formula; symmetry; case; theory; calculated smallest direct gap [eV]
AlIn3Sb2P2; Cmm2; at 3 GPa; GGA-PBEsol; 0.274
W₂MoO₉; P-3m1; -; GGA-PBE; 0.558